{"formula": "bare Si(100), with buckled dimers (p(2×2))", "case": "etch step (*Si)2(*SiF)SiF → the surface without it + SiF2(g) (SiF2 leaving, with its neighbour's F; once the site has reacted with 1 F2), 1.18 nm² cell", "xc": "HSE06-D3(BJ)//r2SCAN+rVV10", "remark": "r2SCAN+rVV10 missed its lab check on barriers; for the first to leave a perfect terrace; it's only for a move to another site; its electronic state is in doubt; the saddle may be that of another motion", "activation energy barrier [eV]": 4.06, "Ea,reverse relative to an intermediate [eV]": 2.42}
{"formula": "α-cristobalite SiO2(101) slab terminated by 4.9 single Si–OH groups per nm² of surface", "case": "etch step (*O)3SiCl + H2O(g) → (*O)2SiCl(OH) + *OH (H2O breaking the Si-O back bond), A_cell = 1.63 nm²", "xc": "HSE06-D3(BJ)//r2SCAN+rVV10 with a ωB97M-V cluster correction", "remark": "r2SCAN+rVV10 missed its lab check on barriers; a higher saddle may lie on the way", "activation energy from the adsorbed state [eV]": 1.81, "ETS (relative to separated reactants) [eV]": 1.19, "reverse barrier [eV]": 1.19}
{"formula": "2×1 reconstruction of the clean Si(001) surface", "case": "reaction Ge2H6(g) → Ge2H5* + H* (dissociative adsorption) at the two atoms of one dimer (bare Ge and bare Ge), in-plane supercell area 2.36 nm²", "xc": "rev-vdW-DF2//r2SCAN+rVV10", "remark": "r2SCAN+rVV10 missed its lab check on barriers; a barrierless path may exist", "activation energy from the adsorbed state [eV]": 0.63, "TS energy vs. separated reactants [eV]": -0.04, "reverse barrier [eV]": 1.80, "overall kinetic barrier (largest cumulative energy climb between any state and a later one) [eV]": 0.63}
{"formula": "β-Si3N4(0001) with 6.0 OH and 6.0 NH per nm², carrying the product of O-H* + Ru(tmm)(CO)3 → O-Ru(CO)3(tmm·H)*", "case": "reaction Ru(CO)3(tmm·H)* + H2 → RuH(CO)3(tmm·H)* + H* (with that H on an atom that held the fragment), in-plane cell area 1.50 nm²", "xc": "rev-vdW-DF2//r2SCAN+rVV10", "remark": "not checked against measurements; the slab has a lower form", "activation barrier from the adsorbed state [eV]": 0.93, "apparent activation energy relative to the separated reactants [eV]": 0.85, "reaction energy before product desorption, relative to the separated reactants [eV]": 0.20}